Calculated properties

compound; case; theory; remark; Hill bulk modulus [GPa]; Hill shear modulus [GPa]
polar orthorhombic (Pca21) Hf0.5Zr0.5O2 with Y on 6.25% of the cation sites and W on 3.12% of the cation sites; stress-free, one quasi-random Zr15Hf14Y2WO64 cell; HSE06; not checked against measurements; 199; 107
polar orthorhombic (Pca21) ZrO2 with Tm on 6.25% of the cation sites and compensating vacancies on 1.56% of the O sites; stress-free, one quasi-random Zr30Tm2O63 cell; PBEsol; not checked against measurements; 204; 95
polar orthorhombic (Pca21) ZrO2 with Ge on 3.12% of the cation sites and Sn on 3.12% of the cation sites; fully relaxed, single Zr30GeSnO64 SQS; r2SCAN+rVV10; not checked against measurements; 189; 100
polar orthorhombic (Pca21) Hf0.5Zr0.5O2 with Ca on 3.12% of the cation sites and Ta on 6.25% of the cation sites; fully relaxed, single Zr15Hf14Ta2CaO64 SQS; r2SCAN; not checked against measurements; 207; 109
polar orthorhombic (Pca21) Hf0.5Zr0.5O2 with Ba on 6.25% of the cation sites and Nb on 12.5% of the cation sites; fully relaxed, single Hf13Zr13Nb4Ba2O64 SQS; r2SCAN; not checked against measurements; 163; 91